DFT results

With GGA-PBEsol, we obtain for CoBa₂O₃ in #71 a bulk elastic modulus of 90 GPa.
With GGA-PBEsol, we obtain for HfZrSn2O8 in C2 a bulk elastic modulus of 201 GPa.
With r²SCAN, we obtain for Y₃MgC in #221 a bulk elastic modulus of 68 GPa.
With GGA-PBEsol, we obtain for Sr2V2O7 in C2/m a bulk elastic modulus of 64 GPa.
With GGA-PBEsol, we obtain for NbWTa₄ in #123 a bulk elastic modulus of 218 GPa.
With GGA-PBEsol, we obtain for Ga₂Ni₂ScLa in #164 a bulk elastic modulus of 95 GPa.
Calculations on WNbTi₂N₂ in #99 with GGA-PBEsol yield a bulk elastic modulus of 233 GPa.
Calculations on B5Bi2As2Sb in R3m with MACE-MPA-0 (machine-learned potential) yield a bulk elastic modulus of 110 GPa.
With HSEsol, we obtain for GaZnTi₆ in #200 a bulk elastic modulus of 130 GPa.
Calculations on B2 RhAl in Pm-3m with GGA-PBEsol yield a bulk elastic modulus of 213 GPa.
Calculations on ZnCdHg₂Te₄ in #82 with LDA yield a bulk elastic modulus of 48 GPa.
With PET-MAD-S 1.6 (machine-learned potential), we obtain for MoYC₂ in #194 a bulk elastic modulus of 212 GPa.
Calculations on Cu₃SrBa₂O₆ in #12 with MACE-MPA-0 (machine-learned potential) yield a bulk elastic modulus of 100 GPa.
With GGA-PBEsol, we obtain for HfAlNaO₄ in #82 a bulk elastic modulus of 39 GPa.
With GGA-PBEsol, we obtain for Na₂K₃RbP₂ in #156 a bulk elastic modulus of 18 GPa.
Calculations on Zn₂RhY₃ in #123 with GGA-PBEsol yield a bulk elastic modulus of 80 GPa.
Calculations on MnTa₃ in #123 with GGA-PBEsol yield a bulk elastic modulus of 223 GPa.
Calculations on Pb₅Sn₃Rh₄ in #215 with HSE yield a bulk elastic modulus of 95 GPa.
Calculations on vanadium monohydride in #66 with GGA-PBEsol yield a bulk elastic modulus of 198 GPa.
Calculations on CaBaS₂ in #166 with PET-OMAD-S (machine-learned potential) yield a bulk elastic modulus of 52 GPa.
Calculations on barium carbide in #15 with GGA-PBEsol yield a bulk elastic modulus of 44 GPa.
With PET-OMAD-S (machine-learned potential), we obtain for In₂Cd₂Zn₃S₈ in #22 a bulk elastic modulus of 51 GPa.
With GGA-PBEsol, we obtain for Mn₃Co₂O₈ in #186 (remark: not the ground state) a bulk elastic modulus of 204 GPa.
Calculations on ZrMoSe4 in P-6m2 with rVV10 yield a bulk elastic modulus of 42 GPa.